Calculations on ordered Hg$_{0.5}$Cd$_{0.5}$Te (P$\bar{4}$m2) with r2SCAN+rVV10 yield a shear modulus of 13 GPa and a Young's modulus of 37 GPa. Calculations on Cu5S2Cl3 (C2) with r²SCAN yield a shear modulus of 15 GPa and a Young's modulus of 41 GPa. Calculations on Ti$_{2}$NbCN$_{2}$ (P6$_{3}$mc) with r²SCAN yield a shear modulus of 195 GPa and a Young's modulus of 480 GPa. With r²SCAN, we obtain for MgGa$_{2}$SiN$_{4}$ (I$\bar{4}$2m) a shear modulus of 111 GPa and a Young's modulus of 280 GPa. With r2SCAN+U, we obtain for Ba$_{3}$Ti$_{3}$O$_{8}$ (barium titanium oxide) (P$\bar{1}$) a shear modulus of 83 GPa and a Young's modulus of 206 GPa. Calculations on MgNiMnF$_{6}$ (magnesium nickel manganese fluoride) (Pna2$_{1}$) with r2SCAN+U yield a shear modulus of 40 GPa and a Young's modulus of 105 GPa. With r²SCAN, we obtain for Zn$_{4}$NiS$_{5}$ (zinc nickel sulfide) (C2) a shear modulus of 30 GPa and a Young's modulus of 79 GPa. With r²SCAN, we obtain for NaCa$_{2}$Lu$_{2}$AsS$_{4}$ (C2/m) a shear modulus of 45 GPa and a Young's modulus of 109 GPa. With r²SCAN, we obtain for TiTa$_{3}$B$_{8}$ (titanium tantalum boride) (P6/mmm) a shear modulus of 228 GPa and a Young's modulus of 546 GPa. Calculations on rock-salt PbSe (Fm-3m) with r²SCAN yield a shear modulus of 30 GPa and a Young's modulus of 74 GPa. Experiment gives PbSe (Fm-3m) a shear modulus of 25.9 GPa (clausthalite) and a Young's modulus of 66.9 GPa (clausthalite). With r2SCAN+U, we obtain for FeTiO$_{3}$ (iron titanium oxide) (P$\bar{1}$) a shear modulus of 67 GPa and a Young's modulus of 178 GPa. With r2SCAN+rVV10, we obtain for BiNb$_{3}$SbTe$_{5}$ (Fmm2) a shear modulus of 69 GPa and a Young's modulus of 168 GPa. Calculations on AlSiP$_{3}$ (Pnma) with r²SCAN yield a shear modulus of 68 GPa and a Young's modulus of 164 GPa. Calculations on C11b MoGe$_{2}$ with r²SCAN yield a shear modulus of 152 GPa and a Young's modulus of 354 GPa. Calculations on ZrB2 (I41/amd) with r²SCAN yield a shear modulus of 224 GPa and a Young's modulus of 515 GPa. As measured, ZrB2 (P6/mmm) has a shear modulus of 220 GPa (ceramic, >95% dense) and a Young's modulus of 490 GPa (ceramic, >95% dense). Calculations on NbMo2TcGa3Al17 (P312) with r²SCAN yield a shear modulus of 99 GPa and a Young's modulus of 236 GPa. With r²SCAN, we obtain for Pd$_{6}$HfO$_{8}$ (palladium hafnium oxide) (Fm$\bar{3}$m) a shear modulus of 40 GPa and a Young's modulus of 110 GPa. With r²SCAN, we obtain for InAl3Sb4 (I-42m) a shear modulus of 30 GPa and a Young's modulus of 75 GPa. Calculations on NbSi2AsP3 (R3m) with r2SCAN+rVV10 yield a shear modulus of 36 GPa and a Young's modulus of 87 GPa. Calculations on Fe2TiO5 (P-1) with r2SCAN+U yield a shear modulus of 81 GPa and a Young's modulus of 213 GPa. With r²SCAN, we obtain for ScTiCoNiAs2 (R3m) a shear modulus of 86 GPa and a Young's modulus of 217 GPa. Calculations on Au3Sn2Si3P6 (I-43m) with r²SCAN yield a shear modulus of 41 GPa and a Young's modulus of 107 GPa. With r²SCAN, we obtain for Pd$_{2}$GeAs (Pmn2$_{1}$) a shear modulus of 38 GPa and a Young's modulus of 105 GPa. Calculations on IrPTe (Pca21) with r²SCAN yield a shear modulus of 111 GPa and a Young's modulus of 272 GPa. With r2SCAN+rVV10, we obtain for ZrAs (zirconium arsenide) (Fm$\bar{3}$m) a shear modulus of 69 GPa and a Young's modulus of 176 GPa. With r2SCAN+rVV10, we obtain for Y$_{15}$Bi$_{4}$Mg$_{5}$AsSe$_{15}$ (Pmm2) a shear modulus of 40 GPa and a Young's modulus of 102 GPa. With r²SCAN, we obtain for Sr$_{3}$Cr$_{2}$O$_{5}$ (strontium chromium oxide) (Immm) a shear modulus of 73 GPa and a Young's modulus of 180 GPa. With r²SCAN, we obtain for Gd$_{2}$MgSiO$_{6}$ (P2$_{1}$/c) a shear modulus of 109 GPa and a Young's modulus of 273 GPa. With r2SCAN+U, we obtain for monoclinic WO$_{2}$ a shear modulus of 104 GPa and a Young's modulus of 273 GPa. Calculations on Sr$_{2}$CaPbSe$_{4}$ (strontium calcium lead selenide) (P4/mmm) with r2SCAN+rVV10 yield a shear modulus of 30 GPa and a Young's modulus of 76 GPa. With r²SCAN, we obtain for CaNd3Te4 (I4/mmm) a shear modulus of 27 GPa and a Young's modulus of 70 GPa. Calculations on Zn$_{4}$Hf$_{3}$O$_{10}$ (zinc hafnium oxide) (Pmn2$_{1}$) with r²SCAN yield a shear modulus of 63 GPa and a Young's modulus of 170 GPa.